Calculations on Al4 Mg1 O8 Zn1 [F-43m, no. 216] (+3.6% isotropic strain within the (001) plane) with DFT-PBE yield a strain energy of 18.09 meV per atom and an average in-plane stress (tensile positive) of 8.118 GPa. Calculations on a sheet of C (+4.8% biaxial strain in its plane) with DFT-PBEsol yield a strain energy of 140.5 meV per atom and an average in-plane stress (tensile positive) of 16.12 N/m. With CHGNet 0.3.0 (machine-learned potential), we obtain for YScAl2O6 [P-3m1] (-1.2% biaxial strain in the (10-10) plane) a strain energy of 2.420 meV per atom and an average in-plane stress (tensile positive) of -2.902 GPa. With DFT-PBEsol, we obtain for As1 In2 Sb1 [P-4m2, no. 115] (+1% isotropic strain within the (001) plane) (remark: doubtful) a strain energy of 1.120 meV per atom. Calculations on Ge1 Si1 [Pmma, no. 51] (shear strain of +1.8% between the [010] and [100] directions) with DFT-PBEsol yield a strain energy of 0.919 meV per atom and a τ of 0.751 GPa. Calculations on As1 Ga1 In1 Sb1 [Pmm2, no. 25] (ε_[100] = -2.4%, uniaxial) with PET-OMAD-S (machine-learned potential) yield a strain energy of 3.112 meV per atom and a longitudinal stress in uniaxial tension (+) or compression (−) of -1.446 GPa. Calculations on rutile GeO2 [P42/mnm] (-2% uniaxial strain along [100]) with rigid-ion Morse (force field) yield a strain energy of 4.009 meV per atom and a longitudinal stress in uniaxial tension (+) or compression (−) of -6.812 GPa. With MACE-MPA-0 (machine-learned potential), we obtain for Ge6 Se5 Te1 [Cm, no. 8] (ε_[001] = +2.4%, uniaxial) a strain energy of 1.326 meV per atom and a longitudinal stress in uniaxial tension (+) or compression (−) of 0.619 GPa.